First-principles data

We ran DFT-LDA on the (110) surface plane of chalcopyrite silver indium selenide (6.4 Å thin film) and found that its electron affinity χ is 4.5 eV.
When the (010) surface plane of RbBeCl3 (Cmc21) (20.6 Å thin film) is calculated with MS2, the electron affinity χ is 1.2 eV.